| crystal | space group | functional | shear modulus μ [GPa] | tensile modulus [GPa] | lab value |
|---|---|---|---|---|---|
| CrSnSe₃ | #148 | r2SCAN+rVV10 | 18 | 48 | - |
| wurtsalt ZnZrN₂ | - | DFT (r2SCAN) | 89 | 231 | - |
| LaIrGe₃ | #107 | DFT (r2SCAN) | 55 | 142 | - |
| Cd₅SeS₄ | #36 | DFT (r2SCAN) | 16 | 45 | - |
| Y₄BS₃ | #166 | r2SCAN+rVV10 | 57 | 143 | - |
| RbNa₂NbO₄ | #121 | DFT (r2SCAN) | 20 | 51 | - |
| Au7PS6 | P213 | DFT (r2SCAN) | 3 | 8 | - |
| Pd₅Au₇ | #12 | r2SCAN+rVV10 | 43 | 119 | - |
| V₃CSe | #63 | DFT (r2SCAN) | 79 | 189 | - |
| CaY2O4 | Fd-3m | DFT (r2SCAN) | 49 | 131 | - |
| Gd₃Pd₄Si₄ | #71 | r2SCAN+rVV10 | 70 | 177 | - |
| zinc-blende ZnSe | - | r2SCAN+rVV10 | 30 | 78 | shear modulus 29.1 GPa, Young's modulus 70.3 GPa |
| ThCo | #63 | DFT (r2SCAN) | 23 | 63 | - |
| HfMoO4 | P21/c | r2SCAN+rVV10 | 116 | 303 | - |
| TiPt₂Cu | #123 | DFT (r2SCAN) | 60 | 166 | - |
| LuPt2Cu3 | P6/mmm | r2SCAN+rVV10 | 66 | 175 | - |
| NaNi₃O₅ | #11 | DFT (r2SCAN) | 69 | 175 | - |
| AgAl₃As₂Te₂ | #35 | r2SCAN+rVV10 | 27 | 71 | - |
| Am₂CoAl₄Ge₂ | #139 | DFT (r2SCAN) | 52 | 128 | - |
| Ni₂Ir | #63 | r2SCAN+rVV10 | 116 | 301 | - |
| Co₃Al₃Si₄ | #229 | DFT-PBEsol | 67 | 176 | - |
| rock-salt ScS | #225 | DFT (r2SCAN) | 60 | 152 | - |
| Ti₃GeO₈ | #65 | DFT (r2SCAN) | 125 | 320 | - |
| CoIrBe₂ | #225 | DFT (r2SCAN) | 116 | 292 | - |
| Cs4Au7Sn2 | R-3m | DFT (r2SCAN) | 14 | 37 | - |
| monoclinic GaTe | C2/m | r2SCAN+rVV10 | 15 | 37 | - |
| GaSe2 | Fdd2 | DFT (r2SCAN) | 23 | 58 | - |
| Cu3Au-type ScPt₃ | - | DFT-PBEsol | 107 | 277 | - |
| CuCd₂InSe₄ | #121 | r2SCAN+rVV10 | 18 | 49 | - |
| CrCd4In7Sn4As16 | I-4 | r2SCAN+rVV10 | 23 | 61 | - |
| CaLa₃Te₄ | #65 | r2SCAN+rVV10 | 28 | 71 | - |
| Pd13Ga2 | P-1 | DFT (r2SCAN) | 36 | 101 | - |